* the gas-phase reaction RuH2(PF3)4 → RuH2(PF3)3 + PF3: PBE0-D3(BJ) reactant Ru-P distance to the leaving group 2.241 Å, total Wiberg-Mayer bond order to the leaving ligand 0.65, relaxed force constant of the bond that breaks 211 N/m, q_Bader(LG), reactant (LG = leaving group) 0.03 e, electronic dissociation energy to unrelaxed fragments 207 kJ/mol